Formula  Space group  Case  Functional  Root-mean-square displacement of Te along one axis at 298 K by PBEsol [Å]
ordered PbTe0.5Se0.5  R-3m  element: Te  PBEsol, harmonic  0.108
ZnTeO4  P2/c  element: Te  PBEsol, harmonic  0.059
sulvanite-type copper tantalum telluride  -  element: Te  PBEsol, harmonic  0.1041